Computed values

Hf2SnSe4Te2 (space group P3m1), on the lattice of Hf2TiSe4Te2 by r²SCAN+D3(BJ) → density of states within about 0.2 eV of the Fermi level 0.182 states/eV per atom
Mo₂SSeTe₂ (space group P3m1, no. 156) by N12-SX → calculated band gap 0.3 eV
ordered Ba₀.₇₅Ca₀.₂₅O (space group Cmmm, no. 65) by HSE → calculated band gap 3.2 eV
Zn₂SbBr (space group P4̄m2, no. 115) by r²SCAN → formation energy -0.4 eV per atom
Ag₃BiS₄ (space group C2/m, no. 12) by GGA-PBEsol → lowest optical phonon at the zone centre (negative if imaginary) 36.34 cm⁻¹
ScPd₄CuGa₂ (space group P4/mmm, no. 123) by r²SCAN (remark: doubtful: the k-mesh, or the interpolation on it, may be too coarse) → lattice constant a 4.377 Å, lattice constant c 6.175 Å
α-GeTe (space group R3m, no. 160), -0.5% strain applied along the [11̄00] axis by HSE → calculated smallest direct gap 1.032 eV, energy relative to the unstrained cell 0.155 meV/atom, uniaxial stress, positive in tension -0.355 GPa
Al2Se5 (space group I4/m) by r²SCAN+D4 → mean electronic relative permittivity 8.493, long-wavelength refractive index (mean over directions) 2.914
B₄PAs₂Sb (space group R3m, no. 160), (112̄0) plane strained biaxially by +0.5% by SevenNet-l3i5 (machine-learned potential) → volume 14 Å³ per atom
ordered Ge₀.₇₅Si₀.₂₅ (space group P3m1, no. 156) by HSEsol → calculated smallest direct gap 0.611 eV
CdMgSTe (space group Pmm2, no. 25) by r²SCAN → volume 29 Å³ per atom
Ag₂CrO₂ (space group P3̄m1, no. 164) by HSE → formation energy -1.2 eV per atom